{"compound": "4H-SiC", "system": "P_Si center, 1×10²⁰ cm⁻³ defects of charge +1 on quasi-cubic Si sites of the 4H lattice, mean over crystal directions, ignoring scattering by free carriers", "method": "r²SCAN + T-matrix and Boltzmann transport", "remark": "this method missed its lab check on dopants that give free carriers", "lattice thermal conductivity at 300 K with defect scattering from the mass difference only [W/(m·K)]": 424}